Computed values

Q: What does HSE06 on r2SCAN geometries give for a Ga atom (bonded to 4 O; 2.81 Å from the defect) at interstitial H (charge +1; as a hydroxyl; nearest metals In at 2.4 Å, In at 2.7 Å, Zn at 2.8 Å, Ga at 2.8 Å and In at 2.9 Å) in amorphous form of InGaZnO₄ (remark: such values missed their lab check; a learned potential made the glass)?
A: The gallium-71 quadrupolar coupling C_Q is 10.3 MHz.